FeIr2Rh in I-4m2 by DFT (PBEsol) -> DOS near E_F (about ±0.2 eV) 1.024 states/eV per atom, average v_F 3.556 10⁵ m/s, spin polarisation near the Fermi level 6.07 %, maximum local spin moment 2.671 μB
AlB2-type vanadium diboride in #191, hafnium on the vanadium site (Hf_V), site fraction 1/8 by DFT (PBEsol) -> energy of substitution 0.0 eV
BiMgCs in #129, (100)-oriented surface, 10.0 Å thick by r2SCAN meta-GGA -> electron affinity (EA) 2.2 eV
Zr3Ru2NiGa3 in P-62m, (10-10) surface, 6.1 Å film by PET-OMat-S (machine-learned potential) -> surface energy γ 1.8 J/m²
Cu5Ag2Ni in #160, lithium on the copper site (Li_Cu) (site 2 of 5), dopant: Li, 20% by DFT-LDA -> DOS near E_F (about ±0.4 eV) 0.456 states/eV per atom, total magnetic moment per cell 0.000 μB, maximum local spin moment 0.000 μB
Mo4V3Ta in #47, tungsten on the vanadium site (W_V) (site 1 of 2), site fraction 1/12 by r2SCAN meta-GGA -> lattice parameter along the a axis 3.111 Å, unit cell dimension b 4.408 Å, c-axis lattice parameter 8.763 Å, average bond length at the dopant site (8 nearest neighbors) 2.679 Å, per-atom volume change ΔV/V_0 0.685 %
ordered CaGa0.5Al0.5 in #63, indium on the aluminum site (In_Al), site fraction 1/8 by DFT (PBEsol) -> DOS near E_F (about ±0.4 eV) 0.629 states/eV per atom
InGeS3 in P-31m, sheet, 1 layer by DFT-LDA -> computed band gap 1.7 eV
CuPtZr4, (100) surface slab, ~10 Å thick by HSE06 hybrid DFT -> computed band gap 0.0 eV
1T-titanium(IV) sulfide, antimony on the titanium site (Sb_Ti), site fraction 1/9 by MS0 (remark: doubtful: it includes the strain energy of another functional's geometry) -> energy of substitution 4.2 eV
Co3RuSr2Ge4 in #21, lead on the germanium site (Pb_Ge) (next to 4 Co), site fraction 1/12 by HSE06 hybrid DFT -> DOS near E_F (about ±0.4 eV) 0.282 states/eV per atom
ZrI2Cl in Amm2, Br substituting for I (site 2 of 3), 1 in 16 by PET-OMat-S+D3(BJ) (machine-learned potential) -> energy of substitution -0.5 eV
Ga2IrTi5 in #139, neutral gallium antisite on the titanium site (Ga_Ti) (next to 2 Ga, 4 Ir and 8 Ti), 32 atoms per supercell by r2SCAN meta-GGA -> mean outward relaxation of the nearest neighbours around the defect 0.013 Å, largest host-atom relaxation distance 0.280 Å
Al2In2CaSrTeSe7 in #1 by M06-SX (remark: doubtful: it includes the strain energy of another functional's geometry) -> ΔE_mix vs. P422 SrCaIn2Al2Te8 and P422 SrCaIn2Al2Se8 9.207 meV per atom
Bi2Rh3S2 in #166 by DFT (PBEsol) -> DOS near E_F (about ±0.4 eV) 0.502 states/eV per atom
Au3TlO6 in #12 by HISS -> electron effective mass 1.18 m_0